Computed values

r2SCAN ΔSCF on r2SCAN+rVV10 geometries gives an O atom (in C8H24GeO2SbSi2; bonded to C and Ge; accepting an H bond from O; one of 2 alike) of the adsorbed product of the step O-Ge(OMe)3* + Sb(SiMe3)3 → O-Ge(OMe)2(Sb(SiMe3)2)* + SiMe3(OMe) (earlier: Ge(OMe)4 binds at O-H and loses OMe as MeOH) on α-cristobalite SiO2(101) with 4.9 single silanols per nm² (coverage 0.61 per nm²) (remark: its lab check passed, but had no case like this; the product may have lower forms; less sure, as electrons probably drifted into a level that the hole pulls down) an O 1s BE (vs. E_vac of the adsorbate-free surface, one-point calibration to experiment) of 537.60 eV, an O 1s binding energy shift relative to the substrate peak of -0.37 eV and a final-state relaxation term in BE(O 1s) − BE(substrate O 1s) of -0.73 eV.

r2SCAN+rVV10//rev-vdW-DF2 gives the reaction Ru(chd)(CO)3* → Ru(chd)(CO)2* + CO* on Al-terminated RuAl(100) precovered with 22.3 Ru per nm² (1.61 nm² cell, chd: 1,3-cyclohexadiene) (remark: the same calculation in rev-vdW-DF2 missed its lab check on clean surfaces' barriers; the surface itself rearranges; may include the slab's own magnetism; the layer rearranges into a higher form than its reference, and a lower one may exist; an adsorbate's ring lies on the surface, and has nearly left its metal; it may split as it lands; the barrier may be too high, as the path starts above the reactants' lowest state; the search may have missed a lower arrangement of the layer) an Ea from the adsorbed reactant of 0.43 eV.

DFT-r2SCAN gives boron incorporated on the gallium sublattice paired with tellurium incorporated on the arsenic sublattice in cubic GaAs (charge +1, C3v symmetry, local vibrational mode: the 2nd highest of 2) a fractional contribution of the defect's boron atom to the kinetic energy of the mode of 0.93 and an angular deviation from ⟨111⟩ of the motion of the boron atom in the defect of 0 deg.

DFT-r2SCAN predicts that an interstitial W solute atom in hydrogenated amorphous silicon carbonitride SiCN:H (39% H) (q = +3, average of the lowest-energy sites of the cells) (remark: the glass is a bond-switching model) has a Bader effective charge of W, positive for electron loss of 1.72 e and a N↑ − N↓ of 1.5 μB.

PBEsol on HSE06 geometries predicts that magnesium incorporated on the boron sublattice in c-BN (charge 0, spin 1/2, about C3v symmetry, nucleus: Mg with 4 N at 1.82 to 1.87 Å, part of the defect, 1.87 Å from the atom with the most spin) (remark: the isotropic part lacks core polarization) has a ²⁵Mg Fermi contact term a_iso of 3.46 MHz and an anisotropic ²⁵Mg hyperfine coupling constant b (A∥ = a + 2b) of -2.41 MHz.

PBE0-D3(BJ)//ωB97X-D3(BJ) gives the product complex of the gas-phase ligand exchange RuHCl(CO)3 + AlH3 → RuH2(CO)3 + AlH2Cl (singlet) (remark: not checked against measurements) a ΔH(298 K) relative to separated reactants of -285.9 kJ/mol.

DFT-r2SCAN gives a Zn atom (neighbours O at 1.94, 2.02, 2.18 and 2.22 Å; nearest metal Zn at 2.78 Å; 3.61 Å from the defect) at an O vacancy holding one H (charge 0; as H on metal; the missing O was bonded to 1 Ga and 3 Zn; nearest metals Zn at 1.7 Å, Zn at 2.0 Å, Ga at 2.2 Å, Zn at 2.7 Å and Zn at 3.0 Å) in amorphous GaZnO_x (Ga/Zn = 1/1) (remark: a learned potential made the glass; it may ionize in a larger cell; this form is never the stable one in HSE06) an integrated s spin density within the atom's PAW sphere of 0.066 electrons, a p spin population ρp inside the atom's PAW sphere of 0.039 electrons and a local d spin magnetization in the PAW sphere of 0.009 electrons.

PBEsol on r2SCAN geometries gives an Co atom inserted into amorphous GeO2 (q = 0, average of the lowest-energy sites of the cells) (remark: not checked against measurements; a learned potential made the glass) a solution energy with bulk cobalt as the reference state of 1.67 eV and a formation energy with μ_Co set to the energy of an isolated Co atom of -4.15 eV.

rev-vdW-DF2 predicts that an ordered monolayer of the carboxylic acid C12H22O2 (R-COOH → RCOO* + ½ H2, R = undec-10-enyl) on clean Al(111) (grafting density 4.15 molecules/nm², 2 per simulation cell) has a number of gauche defects in the tails of 0 per cell, an average number of bonds to the surface of 2 per molecule and an average O–Al bond length (molecule–surface) of 1.93 Å.

CCSD(T)//ωB97X-D3(BJ) predicts that the exchange reaction WH3Cl3(g) + AlH3(g) → WH4Cl2(g) + AlH2Cl(g) (remark: not checked against measurements) has a ΔHr(T = 298 K) of -57.1 kJ/mol.

ωB97M-V/SMD//B3LYP-D4 with no outer waters gives the aqueous conversion of [VF5(H2O)]⁻ (octahedral, doublet) to [VF5]⁻ (trigonal bipyramidal, doublet) (liquid water as the balancing species) (remark: not checked against measurements) a ΔG⦵ at 25 °C of 14.8 kJ/mol.

RPBE + harmonic transition-state theory on rescaled rev-vdW-DF2 geometries and vibrations predicts that inward diffusion of O at the stepped Ir(211) surface (the most weakly bound atom of an adsorbed layer of 5.5 O atoms/nm² (4 per cell), with the others left on the surface, from its most stable site on the surface to that up to 2.15 Å deep) (remark: not checked against measurements; the highest saddle may be that of a move along the surface; rough, as the saddle is mainly a motion of other atoms; the saddle leads to a state with a displaced host atom) has a log10 of the rate coefficient in 1/s at 200 °C of -11.6, a log10 of the rate coefficient in 1/s at 300 °C of -7.4 and a log10 of the rate coefficient in 1/s at 400 °C of -4.3.

DD-r2SCAN predicts that silicon incorporated on the hafnium sublattice paired with tungsten incorporated on the hafnium sublattice in monoclinic HfO2 (space group P2_1/c, monoclinic) (spin state with total moment 2 μB for defect charge -2 and 1 μB for defect charge -3, metastable form of the defect at charge -2) (remark: the pair isn't bound at some charges; such values missed their lab check) has an optical ionization energy (vertical) for electron detrapping from charge -3 of 1.49 eV.

r2SCAN+rVV10 predicts that a shorted capacitor of tetragonal (P4mm) PbZr0.5Ti0.5O3 (001) between TiC(001) electrodes (17 cation planes thick, ending in PbO, ordered alloy, rock-salt TiC strained to fit the film, abrupt single-domain model, planes counted from the interface that the polarization points away from) (remark: not checked against measurements; the electrode is strained by up to 7.7%) has a mean Bader charge per cation in cation plane 7 of 1.40 e, a mean Bader charge per cation in cation plane 8 of 2.46 e, a mean Bader charge per cation in cation plane 9 of 1.40 e, a mean Bader charge per cation in cation plane 10 of 2.46 e, a mean Bader charge per cation in cation plane 11 of 1.40 e and a mean Bader charge per cation in cation plane 12 of 2.46 e.

DFT-HSE06 predicts that migration of the Zn(Y)–Va(Y) pair in cubic Y2O3 (space group Ia-3, cubic) (path: the lowest for long-range travel, charge -4) (remark: the pair may not be bound; a rival form or path lies close; not checked against measurements) has a volume of migration, defined as +∂Em/∂p of -6.7 Å3, a rate of change of the diffusion barrier with equibiaxial tensile strain in the (001) plane, lowest value over orientations of -28 meV/%, a dE_m/dε for in-plane biaxial strain, (001) plane (ε > 0 in tension, max. over orientations) of 222 meV/%, a minimum strain derivative of the migration barrier over orientations, uniaxial stress along [110] (tensile strain positive) of -51 meV/% and a max. dE_m/dε over orientations (uniaxial stress ∥ [110], tensile ε > 0) of 125 meV/%.

ωB97M-V/C-PCM//B3LYP-D4 predicts that the aqueous reaction H4F2N2Si2 (SMILES F[Si]1(F)N[SiH2]N1) + H3PO4 → SiF2(NHSiH2NH2)(OP(O)(OH)2) (undissociated species, c = 1 mol/L, pure H2O as implicit solvent only) (remark: checked against only a few measurements) has a reaction Gibbs energy ΔrG at 25 °C of -105.8 kJ/mol.

rev-vdW-DF2 predicts that the reaction Ni(Cp)* → Ni* + (Cp)* on Ni/Si-terminated NiSi(010) (axes b < a < c) has a r(Ni···C) of the scissile bond in the transition structure of 2.64 Å, an imaginary frequency of the transition state (magnitude, rigid slab) of 138 cm⁻¹, a net Bader charge on the adsorbate in the activated complex of -1.53 e and a ZPE correction to the forward barrier of -0.06 eV.

PBEsol on r2SCAN geometries gives a palladium interstitial defect in W2C (space group P-31m, trigonal) (remark: not checked against measurements) an E_sol(Pd) vs. bulk Pd of 4.16 eV.

HSE06 on r2SCAN geometries predicts that an O atom (bonded to 1 In and 3 Zn; 2.90 Å from the defect) at an O vacancy holding one H (charge -1; as H on metal; the missing O was bonded to 4 Zn; nearest metals Zn at 1.9 Å, Zn at 1.9 Å, Zn at 2.0 Å, Zn at 2.5 Å and In at 3.0 Å) in amorphous InZnO_x (In/Zn = 1/5) (remark: such values missed their lab check; a learned potential made the glass; it may ionize in a larger cell; metals trap two of the electrons, and in HSE06 such forms are almost never as stable as charge +1) has a ¹⁷O quadrupolar coupling constant C_Q of 3.46 MHz.

r2SCAN+rVV10 predicts that a 5-atom Cu cluster on Si(100)-(2×1), with one Cl on each dimer atom (lowest form found, unreacted with the surface) (remark: this method missed its lab check; an atom lies within the surface; rests on an intact structure that is metastable against reacting with the surface) has an E_frag (3 + 2 atoms, fragments adsorbed) of 0.95 eV.

r2SCAN+rVV10 predicts that the reaction Si-O + HF → Si-F + H-O of one molecule with one Si-O bond in Y2Si2O7 in the amorphous state (scission of a representative 1.64 Å bond, with 4 O around the attacked silicon and 2 Si subtending 134° at the leaving oxygen) (remark: a learned potential made the glass; other bonds change too; rough, as the saddle's unstable mode wasn't resolved; leaves out any barrier to the bond's final parting) has a zero-point energy correction to the transition-state energy relative to the free gas and the empty glass of 0.05 eV.

optB88-vdW//rev-vdW-DF2 gives the reaction Hf(NH3)(Cp)* → Hf(NH3)* + (Cp)* on Hf/N-terminated HfN(100) (remark: this method puts whole depositions too far uphill) a ΔrE for separately adsorbed species of 0.70 eV.

PBEsol on HSE06 geometries predicts that P on Ge's site next to Sb on Si's site in zinc-blende SiGe (space group F-43m) (an ordered alloy, charge +1, spin 1/2, about C3v symmetry) has a N↑ − N↓ summed over all Ge atoms of 0.32 electrons, a N↑ − N↓ summed over all P atoms of 0.20 electrons, a N↑ − N↓ summed over all Sb atoms of 0.18 electrons and a N↑ − N↓ summed over all Si atoms of 0.30 electrons.

r2SCAN+rVV10 gives the etch step *InF3 + *O + HF(g) + HF(g) → *InF3-F + *O-H + HF(g) (HF splitting its H-F bond over InF3 and O, with a second HF as the proton's relay) on In2O3(111) (bixbyite), fluorinated with 10.1 F atoms per nm² (at a site with one In that starts bonded to O at 2.09, O at 2.17, O at 2.29, F at 2.11, F at 2.16 and F at 2.24 Å, 1.78 nm² cell) (remark: not checked against measurements; a higher saddle may lie on the way; a lower path may exist; a surface atom is also pulled from its site; the saddle covers only a later part of the step; the saddle covers only part of the step; the surface has many forms, and lower ones may exist) a backward barrier from the surface-bound products of 0.41 eV.

ωB97M-V/SMD//B3LYP-D4 predicts that the aqueous cleavage of the Si-O bond of SiF-O at a corner of the prism Si6O9, on the edge between its two triangles, whose other corners bear H (a cluster model of SiO2) by HF2⁻ (associative attack at 1 molar etchant, with 3 more water molecules included explicitly) (remark: this method missed its lab check) has a relative electronic energy of intermediate 3 (adduct, separated reactants as zero) of -72.9 kJ/mol, a relative electronic energy of TS4 (Si–O bond breaking, separated reactants set to zero) of -64.7 kJ/mol and an Eel(product complex) − Eel(separated reactants) of -102.3 kJ/mol.

ωB97M-V//ωB97X-D3(BJ) gives the gas-phase reaction of CpMo(CO)2(allyl) with GeH4 to give CpMo(CO)2H and GeH3CH2CHCH2 (remark: not checked against measurements) a H(TS) − ΣH(isolated starting reactants) at 298 K for step 1 of 2 on the singlet path of 150.8 kJ/mol.

r2SCAN ΔSCF gives a Zn atom (neighbours O at 1.91, 1.94, 1.96 and 2.08 Å; nearest metal In at 3.00 Å) in amorphous In-Ga-Zn oxide (In:Ga:Zn = 4:1:1) (defect-free, quenched sample 5) (remark: not checked against measurements; a learned potential made the glass) a Zn 2p XPS binding energy shift vs. the mean over Zn atoms in the defect-free film of 0.09 eV.

r2SCAN-D4//ωB97X-D3(BJ) gives the gas-phase conversion of SiH2I2 to SiHCl2SiHI2 via silylation by SiH2Cl2 with release of H2 (remark: not checked against measurements) a ΔHr(T = 298 K) of 0.3 kJ/mol.

DFT-r2SCAN predicts that diffusion of the pair of substitutional B and a vacancy on Si sites along the coincidence interface of C54 TiSi2(001) with Si-terminated 3C-SiC(111) (3 surface cells matched to 7, twisted by 10.7°, SiC under 1.6% and 1% strain, shortest axis taken as a and longest as c) (remark: this method missed its lab check; an idealized interface) has a migration energy barrier in the [110] direction of 1.86 eV, a migration barrier in the plane, perpendicular to [110] of 1.86 eV, a lowest-direction migration energy relative to bulk of 0.89 eV and a migration barrier in the easiest direction minus the bulk's, plus the segregation energy of -1.99 eV.

r2SCAN on r2SCAN+rVV10 geometries predicts that a surface Rh atom (bonded to 9 Rh, and to C of the adsorbate; 0.1 Å above the adsorbate-free surface's top heavy atom) beside the adsorbed product of the step SiMe3* → SiMe2* + Me* (earlier: SiMe3(NMe2) dissociates at its bond to NMe2) on clean Rh(111) (1.01 nm⁻² coverage) (remark: the product may have lower forms) has a net Bader charge of the rhodium atom in the ground state of 0.06 e and a Bader charge of Rh with the core hole (hole charge included) of -0.08 e.

HSE06 (relaxed in HSE06) predicts that an H at an O vacancy site in amorphous Ga Sn oxide with Ga and Sn in the atomic ratio 1:1 (averaged across sites) (remark: a learned potential made the glass; not checked against measurements; the RPA puts such levels lower in energy; some of its traps are shallow in r2SCAN, and may ionise in a larger cell; at some sites another trap is over 1 eV lower) has a (+/-) thermodynamic transition level below the conduction band edge of -0.47 eV and an E_CBM − ε(+1/-1), with any energy-lowering hop made in each charge state of -0.66 eV.

LAK on r2SCAN geometries gives an O atom (bonded to 4 In; 2.65 Å from the defect) at interstitial H (charge -1; as H on metal; nearest metals In at 1.7 Å, Zn at 1.8 Å, In at 2.1 Å, In at 3.3 Å and In at 3.4 Å) in amorphous InZnO_x (In/Zn = 2/1) (remark: such values missed their lab check; a learned potential made the glass; usually not the lowest form at this charge) a ¹⁷O quadrupolar coupling constant C_Q of -2.03 MHz.